Task: estimate the r2SCAN-D4//ωB97X-D3(BJ) result for O⁺ fragment ion production via e⁻ + SO(OH) → S(OH) + O⁺ + 2e⁻ in the gas phase (remark: not checked against measurements).
Answer: 0 K thermochemical threshold energy 18.84 eV

Q: What does r2SCAN-D4//ωB97X-D3(BJ) give for the gas-phase ion-pair dissociation e⁻ + WHF2 → WHF⁺ + F⁻ + e⁻ (remark: not checked against measurements; a ground state's spin is unsure)?
A: The 0 K thermochemical threshold energy is 10.94 eV.

Task: estimate the CCSD(T)//ωB97X-D3(BJ) result for the gas-phase ion-pair formation e⁻ + NHtBu → (CH3)2CNH⁺ + CH3⁻ + e⁻ (parent molecule: tert-butylaminyl radical) (remark: not checked against measurements).
Answer: 0 K thermochemical threshold energy 9.68 eV

Task: estimate the B2GP-PLYP-D3(BJ)//ωB97X-D3(BJ) result for dissociative electron attachment to gas-phase GeCl2(CO) yielding GeCl(CO)⁻ + Cl (remark: not checked against measurements).
Answer: 0 K thermochemical threshold energy 2.22 eV

Task: estimate the r2SCAN-D4//ωB97X-D3(BJ) result for the gas-phase ion-pair formation e⁻ + W(CO)5(NCMe) → W(CO)4(NCMe)⁻ + CO⁺ + e⁻ (NCMe: acetonitrile) (remark: not checked against measurements).
Answer: 0 K thermochemical threshold energy 14.29 eV

Q: What does ωB97M-V//ωB97X-D3(BJ) give for the gas-phase DI process e⁻ + BCl(PH3) → 2e⁻ + BCl⁺ + PH3 (remark: not checked against measurements; a ground state's spin is unsure; the neutral has a lower form)?
A: The 0 K thermochemical threshold energy is 9.95 eV.

Q: What does ωB97M-V//ωB97X-D3(BJ) give for the gas-phase dissociative ionization e⁻ + Ru(allyl)I(CO) → Ru(allyl)(CO)⁺ + I + 2 e⁻ (remark: not checked against measurements)?
A: The 0 K thermochemical threshold energy is 9.67 eV.

Q: What does CCSD(T)//ωB97X-D3(BJ) give for the gas-phase DEA reaction HONO + e⁻ → NO2 + H⁻ (parent molecule: nitrous acid) (remark: not checked against measurements)?
A: The 0 K thermochemical threshold energy is 2.62 eV.

Task: estimate the r2SCAN-D4//ωB97X-D3(BJ) result for the gas-phase ion-pair formation e⁻ + HfCp2Me → HfCpMe⁺ + Cp⁻ + e⁻ (remark: not checked against measurements).
Answer: 0 K thermochemical threshold energy 8.87 eV

Task: estimate the PBE0-D3(BJ)//ωB97X-D3(BJ) result for the gas-phase dissociative ionization e⁻ + Mo(CNMe) → Mo + CNMe⁺ + 2 e⁻ (CNMe: methyl isocyanide) (remark: not checked against measurements; a ground state's spin is unsure).
Answer: 0 K thermochemical threshold energy 11.98 eV

Task: estimate the B2GP-PLYP-D3(BJ)//ωB97X-D3(BJ) result for the gas-phase ion-pair formation e⁻ + Zn(OSiMe3) → Zn⁺ + OSiMe3⁻ + e⁻ (remark: not checked against measurements).
Answer: 0 K thermochemical threshold energy 8.44 eV

Q: What does B2GP-PLYP-D3(BJ)//ωB97X-D3(BJ) give for the gas-phase dissociative ionization e⁻ + MoCl(NCMe) → MoCl⁺ + MeCN + 2 e⁻ (NCMe: acetonitrile) (remark: not checked against measurements; a ground state's spin is unsure)?
A: The 0 K thermochemical threshold energy is 9.49 eV.

Q: What does PBE0-D3(BJ)//ωB97X-D3(BJ) give for the gas-phase dissociative electron attachment e⁻ + Hf(NMe2)2(OiPr) → Hf(NMe2)(OiPr) + NMe2⁻ (remark: not checked against measurements)?
A: The 0 K thermochemical threshold energy is 3.35 eV.

Task: estimate the CCSD(T)//ωB97X-D3(BJ) result for the gas-phase ion-pair dissociation e⁻ + SbI2 → SbI⁺ + I⁻ + e⁻ (remark: not checked against measurements).
Answer: 0 K thermochemical threshold energy 6.95 eV

Q: What does ωB97M-V//ωB97X-D3(BJ) give for the gas-phase dissociative electron attachment e⁻ + SiF2(NMe2) → SiF2 + NMe2⁻ (remark: not checked against measurements)?
A: The 0 K thermochemical threshold energy is 1.39 eV.

Q: What does r2SCAN-D4//ωB97X-D3(BJ) give for the gas-phase ion-pair dissociation e⁻ + SiHBr → SiBr⁺ + H⁻ + e⁻ (remark: not checked against measurements)?
A: The 0 K thermochemical threshold energy is 9.68 eV.

Task: estimate the ωB97M-V//ωB97X-D3(BJ) result for the gas-phase dissociative ionization e⁻ + SiMe3(NiPr2) → SiMe2(NiPr2)⁺ + CH3 + 2 e⁻ (remark: not checked against measurements).
Answer: 0 K thermochemical threshold energy 9.03 eV

Q: What does ωB97M-V//ωB97X-D3(BJ) give for the gas-phase ion-pair formation e⁻ + CF2BrCF2Br → CF2Br⁺ + CF2Br⁻ + e⁻ (parent molecule: 1,2-dibromotetrafluoroethane) (remark: not checked against measurements)?
A: The 0 K thermochemical threshold energy is 9.72 eV.

Q: What does ωB97M-V//ωB97X-D3(BJ) give for the gas-phase ion-pair dissociation e⁻ + MnO3Cl → MnO3⁺ (rearranged) + Cl⁻ + e⁻ (remark: not checked against measurements; unsure, as CCSD(T) disagrees; the double hybrid and the other functionals disagree; spin-contaminated)?
A: The 0 K thermochemical threshold energy is 8.69 eV.

Q: What does r2SCAN-D4//ωB97X-D3(BJ) give for the gas-phase dissociative electron attachment e⁻ + RhCp(C2H4)(CO) → RhCp(C2H4)⁻ + CO (remark: not checked against measurements)?
A: The 0 K thermochemical threshold energy is 1.38 eV.

Task: estimate the PBE0-D3(BJ)//ωB97X-D3(BJ) result for the gas-phase DEA reaction VI3 + e⁻ → VI2 + I⁻ (remark: not checked against measurements).
Answer: 0 K thermochemical threshold energy -0.86 eV

Q: What does r2SCAN-D4//ωB97X-D3(BJ) give for the gas-phase DEA reaction AlH(SiH3) + e⁻ → Al(SiH3) + H⁻ (remark: not checked against measurements)?
A: The 0 K thermochemical threshold energy is 1.74 eV.

Q: What does r2SCAN-D4//ωB97X-D3(BJ) give for the gas-phase dissociative ionization e⁻ + Rh(acac)(cod) → Rh(acac) + cod⁺ + 2 e⁻ (acac: acetylacetonato, cod: 1,5-cyclooctadiene) (remark: not checked against measurements; a ground state's spin is unsure)?
A: The 0 K thermochemical threshold energy is 12.42 eV.

Q: What does ωB97M-V//ωB97X-D3(BJ) give for the gas-phase dissociative ionization e⁻ + TeMe(vinyl) → TeMe + C2H3⁺ + 2 e⁻ (remark: not checked against measurements)?
A: The 0 K thermochemical threshold energy is 11.04 eV.

Q: What does B2GP-PLYP-D3(BJ)//ωB97X-D3(BJ) give for dissociative electron attachment to gas-phase GaCl2I yielding GaCl2⁻ + I (remark: not checked against measurements)?
A: The 0 K thermochemical threshold energy is -0.08 eV.

Q: What does B2GP-PLYP-D3(BJ)//ωB97X-D3(BJ) give for the gas-phase dissociative ionization e⁻ + SiMe2(NC4H8) → SiMe(NC4H8) + CH3⁺ + 2 e⁻ (ligand: pyrrolidino) (remark: not checked against measurements)?
A: The 0 K thermochemical threshold energy is 11.79 eV.

Task: estimate the PBE0-D3(BJ)//ωB97X-D3(BJ) result for the gas-phase DEA reaction TiFCl + e⁻ → TiF + Cl⁻ (remark: not checked against measurements).
Answer: 0 K thermochemical threshold energy 1.37 eV

Q: What does r2SCAN-D4//ωB97X-D3(BJ) give for the gas-phase DEA channel MgCl(SH) + e⁻ → MgCl⁻ + SH (remark: not checked against measurements)?
A: The 0 K thermochemical threshold energy is 2.04 eV.

Task: estimate the ωB97M-V//ωB97X-D3(BJ) result for the gas-phase dissociative electron attachment e⁻ + SiMe2Cl2 → SiMe2Cl + Cl⁻ (remark: not checked against measurements).
Answer: 0 K thermochemical threshold energy 1.44 eV

Q: What does r2SCAN-D4//ωB97X-D3(BJ) give for the gas-phase dissociative electron attachment e⁻ + Zr(MeCp)Me(OMe) → Zr(MeCp)(OMe)⁻ + CH3 (remark: not checked against measurements; a ground state's spin is unsure)?
A: The 0 K thermochemical threshold energy is 2.43 eV.

Task: estimate the B2GP-PLYP-D3(BJ)//ωB97X-D3(BJ) result for the gas-phase dissociative electron attachment e⁻ + SiEtF2 → SiEtF + F⁻ (remark: not checked against measurements).
Answer: 0 K thermochemical threshold energy 1.88 eV

Q: What does B2GP-PLYP-D3(BJ)//ωB97X-D3(BJ) give for the gas-phase ion-pair formation e⁻ + Sn(CH2Ph)Cl3 → SnCl3⁻ + CH2Ph⁺ + e⁻ (remark: not checked against measurements)?
A: The 0 K thermochemical threshold energy is 5.46 eV.